{"formula": "Mg7Sn", "sg": "I4/mmm", "case": "substitutional Al on the Sn site, 1 in 9", "xc": "SevenNet-0 (machine-learned potential)", "substitution energy [eV]": 0.43}
{"formula": "Li2CuAsS4", "sg": "I-42m", "case": "substitutional Cd on the Li site, 1 in 8", "xc": "r²SCAN", "substitution energy [eV]": 1.82}
{"formula": "chalcopyrite-type CuPN2", "case": "substitutional Re on the P site, 1 in 10", "xc": "BEEF-vdW", "remark": "doubtful: it includes the strain energy of another functional's geometry", "substitution energy [eV]": 2.59}
{"formula": "Ti3B4", "sg": "C2/m", "case": "substitutional Ag on the Ti site (7-fold site), 1 in 15", "xc": "r²SCAN+SOC", "remark": "doubtful: it includes the strain energy of another functional's geometry", "substitution energy [eV]": 3.63}
{"formula": "AsSe2", "sg": "C2/m", "case": "Sb substituting for Se (site 3 of 4), 1 in 24", "xc": "PET-OMAD-S+D3(BJ) (machine-learned potential)", "substitution energy [eV]": 0.52}
{"formula": "IrPtCuAl", "sg": "F-43m", "case": "Pd substituting for Pt, 1 in 8", "xc": "r²SCAN+rVV10", "substitution energy [eV]": 0.18}
{"formula": "SrCo2Al9", "sg": "P6/mmm", "case": "substitutional Fe on the Co site, 1 in 4", "xc": "r²SCAN+rVV10", "substitution energy [eV]": 0.92}
{"formula": "CaAu4Cd2", "sg": "I4/mmm", "case": "substitutional Ni on the Au site, 1 in 16", "xc": "PET-OMat-S (machine-learned potential)", "substitution energy [eV]": 0.92}